{"formula": "free-standing Al2O3(010) (θ parent phase, C2/m, thickness of 3 cation layers)", "case": "indexed on a 11.8 × 2.9 × 5.6 Å cell, bare", "xc": "r²SCAN+rVV10", "remark": "not checked against measurements; the film left that phase as it relaxed, and what it became depends on the search", "excess normal force per unit width per face along the 5.61 Å cell edge (positive in tension) [N/m]": 1.72, "excess stress per surface transverse to the 5.61 Å cell edge (positive values tensile) [N/m]": 3.18, "excess shear stress abs(σ_12) per slab surface (axis 1 along the 5.61 Å lattice vector) [N/m]": 0.77}